| Formula | Theory | Remark | Result |
|---|---|---|---|
| 4H-SiC, doped with 10^20.1 cm⁻³ Al, grown at 2200 °C with anion share 1 and 10^0 bar of hydrogen | Our DFT code (r²SCAN) | hydrogen from H2 or its compound with the anion, whichever gives it the lower chemical potential | log₁₀(p/cm⁻³) 19.57; compensating charge density (log10 of the value in cm⁻³) 15.45; dopant supersaturation -0.588 eV |
| solid solution of 11 mol% ZnSe in ZnTe, P-doped at a level of 10^17.87 cm⁻³, after growth at 1000 °C with anion share 0.27 | VASP (PBEsol) | - | log₁₀(p/cm⁻³) 18.37; acceptor depth 0.0515 eV; log10 dopant solubility [cm^-3] 20.22; dopant supersaturation -1.01 eV |
| GaSb:Be ([Be] = 10^20.53 cm⁻³, growth temperature 700 °C, anion share 0.5) | Our DFT code (r²SCAN) | - | log₁₀(p/cm⁻³) 20.53 |
| MoSe$_2$:Nb ([Nb] = 10^20.6 cm⁻³, growth temperature 1100 °C, anion share 0.75) | Our DFT code (r²SCAN) | - | log₁₀(p/cm⁻³) 20.60; acceptor depth 0.0840 eV; log10 dopant solubility [cm^-3] 21.01; dopant supersaturation -0.277 eV |